A substitutional Ru impurity at the Co site (RuCo) (next to 9 Co and 3 Ni) in Co2NiAl (space group R3m, no. 160) (25% Ru) was studied in DFT-PBEsol, where its lattice constant a equals 2.594 Å, its lattice constant c equals 47.56 Å, its mean distance from the doped site to its 12 nearest neighbours equals 2.578 Å and its change in volume per atom equals 3.522 %.

ScZrSi (space group P4/nmm) was studied in MACE-MPA-0 (machine-learned potential) (remark: without LO-TO splitting), where its highest zone-center phonon frequency equals 292 cm⁻¹.

Within GW (G0W0@PBEsol), a neutral Au antisite on the Br site (AuBr) in Ca2AuO2Br (space group R-3m, no. 166) (24-atom cell) is found to have a calculated widest gap near the Fermi level of 4.095 eV and a calculated gap between filled and empty levels of 4.095 eV.

Within DFT (r2SCAN), the (100) facet of BaAg3Sn (space group I4mm, no. 107) (5.0 Å film) is found to have a surface energy of 0.70 J/m².

Sb2STe2 (space group Pm, no. 6) was studied in MS-B86bl (remark: doubtful: it includes the strain energy of another functional's geometry), where its formation energy equals -0.09 eV per atom.

The (0001) facet of Rh3Ga2Al2 (space group R-3m, no. 166) (13.5 Å film) was studied in GAM, where its density of states within about 0.2 eV of the Fermi level equals 0.491 states/eV per atom.

Within HSE06+D3(BJ), an ultrathin sheet of NbSnS2Se2 (space group C2/m, no. 12) (1 layer) is found to have a work function of 5.54 eV.

Within DFT (r2SCAN), Hf2Zr2NbN5 (space group Imm2, no. 44) is found to have a lowest optical phonon at the zone centre (negative if imaginary) of 110.6 cm⁻¹.

Within r²SCAN+D3(BJ), a substitutional Pd impurity at the Y site (PdY) in thortveitite-type Y2Si2O7 (1 in 6) is found to have a calculated widest gap near the Fermi level of 2.821 eV and a calculated gap between filled and empty levels of 0.953 eV.

Within DFT-PBEsol, a neutral La antisite on the Ru site (LaRu) in LaNiRuGe2 (space group I-4m2, no. 119) (25-atom cell, from the pure elements) is found to have a formation energy of 1.93 eV.

Ba3RuPd4Au4 (space group P2, no. 3) was studied in DFT-PBEsol, where its volume equals 20.6 Å³ per atom.

The (100) facet of TaPd2 (space group Immm, no. 71) (7.1 Å film) was studied in hybrid DFT (HSE06), where its calculated band gap equals 0.00 eV.

Within HISS, the (101) facet of Ti3RhPt2 (space group P4/mmm, no. 123) (10.9 Å film) is found to have a density of states within about 0.2 eV of the Fermi level of 0.447 states/eV per atom.

The (100) surface of Mn3Fe (space group I4/mmm) (3.5 Å film) was studied in DFT (r2SCAN) (remark: doubtful: it includes the strain energy of another functional's geometry), where its surface energy equals 1.76 J/m².

Within DFT (r2SCAN), Y2PdGa (space group Fm-3m, no. 225) is found to have a lattice constant a of 7.088 Å, a density of 6.601 g/cm³, a mean distance to the nearest neighbour of 3.069 Å and a shortest distance between two atoms of 3.069 Å.

Cs2PbBr4 (space group C2/m, no. 12) was studied in PET-OMAD-S (machine-learned potential), where its volume equals 38.4 Å³ per atom.

Sc2Pd2Pt2Zn3 (space group Cm, no. 8) was studied in PET-OMat-S (machine-learned potential), where its volume equals 16.0 Å³ per atom.

A substitutional Pt impurity at the Fe site (PtFe) in YFe2SiP (space group I4mm, no. 107) (1 in 10) was studied in hybrid DFT (HSE06), where its density of states within about 0.4 eV of the Fermi level equals 0.303 states/eV per atom.

Within DFT-PBEsol, a neutral Te vacancy in a sheet of PtTeCl2 (32-atom cell) (remark: doubtful) is found to have an electron affinity of 5.14 eV.

In8AlGaP6Sb4 (space group C2, no. 5) was studied in revM11, where its calculated band gap equals 5.25 eV.

Within DFT (r2SCAN), ordered Hf0.5Ti0.5Zn (space group Fm-3m, no. 225) is found to have a lattice constant a of 6.409 Å.

Y7CoI12 (space group R-3, no. 148) was studied in DFT-PBEsol, where its shear modulus (Hill average) equals 12.34 GPa, its Young's modulus (Hill average) equals 29.73 GPa, its elastic constant C11 equals 39.40 GPa and its elastic constant C12 equals 11.24 GPa.

Within r²SCAN+D3(BJ), a substitutional S impurity at the Se site (SSe) (site 8 of 8) in ordered In0.625Ga0.375Se (space group Pm, no. 6) (1 in 16) is found to have a substitution energy of -0.24 eV.

Within DFT (LDA), a substitutional Rh impurity at the Pb site (RhPb) in pyrite-type PbO2 (1 in 8) (remark: doubtful: the moment doesn't fit the electron count, so bands are partly filled on this k-mesh) is found to have a net spin moment of the cell of 1.283 μB and a largest spin moment on one atom of 0.671 μB.